Computed values

We ran r²SCAN on MgPtIrO6 in P-31c and found that its quadrupole coupling size (O) is 5.80 MHz and its highest NQR line (O) is 1.64 MHz.